Computed values

Formula  System  Theory  Remark  Effective formation energy with chemical potentials set by the stoichiometric bulk crystal at 300 °C [eV]
palladium vacancy at the silicon-terminated (011) face of PdSi in the MnP structure  most stable termination, unreconstructed  GGA-PBEsol  not checked against measurements; its lowest form is Si vacancy plus Si on Pd's site; this ideal face wouldn't be stable in equilibrium  0.42
the Si adatom on Ni/Si-terminated δ-Ni2Si(001)  ideal cut, lowest-energy termination  RPBE  not checked against measurements; its lowest form is Ni vacancy plus Si adatom plus Ni adatom; this ideal face wouldn't be stable in equilibrium  0.73